MACE-MPA-0 (machine-learned potential) predicts that TaRuCu4 (F-43m) has a formation energy of -0.02 eV/atom.

mBJ predicts that ordered LiGaSe0.5S0.5Te (P1) has a calculated energy gap of 2.83 eV.